Simulation summary

1. BaGe2 [R-3m], lattice fixed to that of SrGe2: PBEsol (remark: doubtful: two programs disagree under PBEsol) Drude plasma energy (mean over directions) 1.928 eV, Drude plasma energy (in the basal plane) 1.785 eV, resistivity times mean free path, ρλ (mean over directions) 60.60 10⁻¹⁶ Ω m², resistivity times mean free path, ρλ (in the basal plane) 67.31 10⁻¹⁶ Ω m²
2. La3YSc2Se3S3 [Cm], lattice fixed to that of La3YLu2Se3S3: LDA density of states within about 0.4 eV of the Fermi level 0.539 states/eV per atom